Sr2Ca3Ge4 (P21/c); DFT (r2SCAN); V/N: 27.8 A^3/atom
YPt2GaSi (P4/nmm, No. 129); DFT (r2SCAN); ΔHf: -1.14 eV/atom
NbPd4Al5 (P4/mmm, No. 123); DFT (r2SCAN); mean Bader effective charge QB of Nb: 0.06 e; mean Bader effective charge QB of Pd: -1.87 e; mean Bader effective charge QB of Al: 1.48 e
Pb2P2Se6 (P21/c, No. 14); r²SCAN+rVV10 shifted to the HSE06 gap; static refractive index n(0): 3.03; ε_inf: 9.20; real part of the complex refractive index at 589 nm: 3.43; birefringence in the long-wavelength limit: 0.069; birefringence value (Δn) at λ = 589 nm: 0.095; photon energy hν at the 1 per micron onset of direct absorption: 2.57 eV
BiInTeO6 (P-31c, No. 163); DFT (r2SCAN); abs(CQ) for O: 6.54 MHz; highest nuclear quadrupole resonance frequency of oxygen: 1.76 MHz
Sr3Cu2Au4 (C2/m, No. 12); DFT (r2SCAN) (remark: metallic, and in good metals electrons carry most of the heat); bulk-to-shear modulus ratio: 2.59; longitudinal elastic wave velocity (vl): 3.13 km/s; speed of sound (transverse waves): 1.58 km/s; vm: 1.77 km/s; TD: 182 K; κ_min: 0.42 W/mK
CsRb2KBr4 (P2/m, No. 10); r²SCAN+rVV10 shifted to the HSE06 gap; static refractive index n(0): 1.61; ε_inf: 2.59; real part of the complex refractive index at 589 nm: 1.63; birefringence in the long-wavelength limit: 0.001; birefringence value (Δn) at λ = 589 nm: 0.002; constringence: 38
K2TlCrBr6 (P21/c); r²SCAN+U+rVV10; closest Cr–Br contact distance: 2.52 Å; closest Tl–Br contact distance: 3.17 Å; closest K–Br contact distance: 3.23 Å